* Sr<sub>6</sub>Si<sub>2</sub>SO (C2/m, No. 12): MS1 electron band mass 0.32 m_e
* B<sub>4</sub>AsP<sub>3</sub> (P-43m, No. 215): DFT-PBEsol electron band mass 0.37 m_e
* AuI (C2/m), sheet, 2 layers: DFT (LDA) (remark: doubtful) electron band mass 1.50 m_e
* ordered In<sub>0.4</sub>Al<sub>0.6</sub>P (R3m, No. 160): optB88-vdW electron band mass 0.36 m_e
* KLaSSe (R3m): DFT (LDA) electron band mass 0.67 m_e
* Sc<sub>6</sub>IrO<sub>12</sub> (R-3, No. 148): DFT-r2SCAN (remark: doubtful) electron band mass 2.90 m_e
* BeCd3HgS5 (P1): DFT-r2SCAN electron band mass 0.17 m_e
* TeAsCl (P3m1, No. 156): r2SCAN+D3(BJ) electron band mass 0.20 m_e
* ZnSbI (Cmcm): TASK electron band mass 0.26 m_e
* Sn2PbMg2Se2Te3 (Immm): DFT-r2SCAN (remark: doubtful) electron band mass 0.28 m_e
* Nb<sub>4</sub>Co<sub>3</sub>IrPb<sub>4</sub> (P-43m, No. 215): HISS electron band mass 0.59 m_e
* ordered GeS<sub>0.5</sub>Se<sub>0.5</sub> (P2<sub>1</sub>/c, No. 14): DFT (LDA) electron band mass 0.25 m_e
* MgHg<sub>2</sub>S<sub>3</sub> (Cmc2<sub>1</sub>, No. 36): DFT-PBEsol electron band mass 0.11 m_e
* Cs<sub>2</sub>AlH<sub>4</sub>F (P4/mmm, No. 123): MGGAC electron band mass 0.56 m_e
* Rb<sub>2</sub>BaCd<sub>2</sub>Se<sub>4</sub> (C2/m, No. 12): DFT-r2SCAN electron band mass 0.25 m_e
* ordered In<sub>0.5</sub>Al<sub>0.5</sub>As<sub>0.25</sub>Sb<sub>0.75</sub> (P3m1, No. 156): DFT-HSE06 electron band mass 0.06 m_e
* Mg2Zn4Se4TeS (Cm): DFT-PBEsol electron band mass 0.13 m_e
* NbTeI<sub>3</sub> (P2/c, No. 13), 2D sheet, 2 layers: r2SCAN+D3(BJ) electron band mass 0.87 m_e
* K4InBrCl4 (Cm): r2SCAN+D3(BJ) (remark: doubtful) electron band mass 0.67 m_e
* Ba<sub>6</sub>TiO<sub>8</sub> (Fm-3m, No. 225): DFT-HSE06 (remark: doubtful: two programs disagree under PBEsol) electron band mass 0.65 m_e
* ordered AgAl<sub>0.5</sub>Ga<sub>0.5</sub>Se<sub>2</sub> (Pc, No. 7): DFT (LDA) electron band mass 0.09 m_e
* ordered Hg<sub>0.5</sub>Zn<sub>0.5</sub>S (Pmc2<sub>1</sub>, No. 26): TASK electron band mass 0.17 m_e
* W<sub>2</sub>SO<sub>5</sub> (P4mm, No. 99): DFT-PBEsol (remark: doubtful) electron band mass 0.27 m_e
* Bi<sub>6</sub>Se<sub>4</sub>S<sub>2</sub>Te<sub>3</sub> (P-1, No. 2): vdW-DF-C09 electron band mass 0.15 m_e
* ordered Cs<sub>0.4</sub>Na<sub>0.6</sub>Br (C2/m, No. 12): DFT-r2SCAN electron band mass 0.37 m_e
* Zn<sub>6</sub>SiGe<sub>2</sub>O<sub>12</sub> (P1, No. 1): r2SCAN-L electron band mass 0.32 m_e
* ordered Cs<sub>0.5</sub>K<sub>0.5</sub>TiO<sub>6</sub>I (C2, No. 5): optPBE-vdW electron band mass 0.84 m_e
* ordered Sr<sub>3</sub>Si<sub>0.75</sub>Ge<sub>0.25</sub>O (Pm, No. 6): DFT-r2SCAN electron band mass 0.19 m_e
* monoclinic GdNbO<sub>4</sub>: DFT-HSE06 (remark: doubtful) electron band mass 1.33 m_e
* YAlCO (P6<sub>3</sub>mc, No. 186): DFT (LDA) electron band mass 0.47 m_e
* ordered Mg<sub>0.6</sub>Hg<sub>0.4</sub>Se (I-4m2, No. 119): DFT-r2SCAN electron band mass 0.15 m_e
* ordered MoS<sub>0.5</sub>Te<sub>0.75</sub>Se<sub>0.75</sub> (Pm, No. 6): DFT-HSE06 electron band mass 0.61 m_e